Simulation summary

| Compound | Case | Method | Remark | Result |
|---|---|---|---|---|
| surface reaction Rh(cyclo[CH2CHCHCHCHCH])_ads → Rh_ads + cyclo[CH2CHCHCHCHCH]_ads on Rh(100) | - | r2SCAN+rVV10//rev-vdW-DF2 | the same calculation in rev-vdW-DF2 missed its lab check; a bond is so stretched that an adsorbate may be little more than its pieces | activation barrier relative to the adsorbed reactant 0.30 eV |
| loss of one H atom from adsorbed HCHO to the Ru(0001) surface, leaving HCO* and H*, at a PF3 precoverage of 2.9 per nm² | 1.02 nm² cell | optB88-vdW//rev-vdW-DF2 | the same calculation in rev-vdW-DF2 missed its lab check on clean surfaces' barriers | activation barrier relative to the adsorbed reactant 0.27 eV; reverse E_a relative to isolated adsorbed products 0.53 eV; TS energy shift, covered minus clean surface, gas-referenced 0.00 eV |
| the reaction Mo(CH2CHCH2)Cp(CO)2* → Mo(CH2CHCH2)Cp(CO)* + CO* on Mo(110) precovered with 9.1 CO per nm² | 1.75 nm² cell | RPBE//rev-vdW-DF2 | the reactant is unbound in this method, so this means little | activation barrier relative to the adsorbed reactant 1.73 eV |
| reaction Ir(EtCp)(chd)* → Ir(cyclo[C(CHCH3)CHCHCHCH])(chd)* + H* on Ir(111) precovered with 5.6 CO per nm² | 1.61 nm² cell, chd: 1,3-cyclohexadiene | RPBE//rev-vdW-DF2 | the reactant is unbound in this method, so this means little | activation barrier relative to the adsorbed reactant 1.13 eV |